First-principles data

ZnMn2CrO6 in R3, +0.75% biaxial strain in the (0001) plane | SOGGA11 | highest spin magnetic moment among all atomic sites: 3.150 μ_B